At the r2SCAN+U+rVV10 level, Mn₃TeCl₄ [P3m1] shows a ρ of 3.82 g/cm3 and a signed distance to the hull of all other phases (positive above) of 55 meV per atom.
According to r2SCAN, BiPbRh₄Sb₂ [Pm] has a ρ of 11.28 g/cm3, a cohesive energy of 4.37 eV per atom and a D(EF) of 0.42 per eV per atom.
At the r2SCAN level, YAlSi [Cmcm] shows a ρ of 4.07 g/cm3, a signed distance to the hull of all other phases (positive above) of -10 meV per atom, a cohesive energy of 4.79 eV per atom and a D(EF) of 0.28 per eV per atom.
According to r2SCAN, AlGaSc₂ [Fm-3m] has a ρ of 4.10 g/cm3, a signed distance to the hull of all other phases (positive above) of 68 meV per atom, a cohesive energy of 4.15 eV per atom and a D(EF) of 0.38 per eV per atom.
According to r2SCAN+U, Fe5Pd2O12 [P-1] has a ρ of 5.52 g/cm3 and a signed distance to the hull of all other phases (positive above) of 120 meV per atom.
At the r2SCAN level, BiAsO3 [P21/m] shows a ρ of 7.59 g/cm3, a signed distance to the hull of all other phases (positive above) of 44 meV per atom and a cohesive energy of 4.03 eV per atom.
According to PBE, Mn₂O₃ (manganese sesquioxide) [R-3] has a ρ of 5.18 g/cm3, a signed distance to the hull of all other phases (positive above) of 8 meV per atom and a cohesive energy of 5.07 eV per atom. In the lab, Mn2O3 (Ia-3) shows a cohesive energy of 2267.9 kJ/mol (enthalpy of atomisation at 298 K). In the lab, Mn2O3 (phase not stated) shows a density of 4.89 g/cm³ (298 K).
According to r2SCAN+rVV10, HfPt₂O₆ [P-31m] has a ρ of 10.88 g/cm3, a signed distance to the hull of all other phases (positive above) of 75 meV per atom and a cohesive energy of 5.66 eV per atom.